Calculated properties

GGA-PBE gives a (11-20) slab of AgAl3CoNi [P3m1, no. 156] (8.4 Å film) a surface energy of 1.27 J/m2.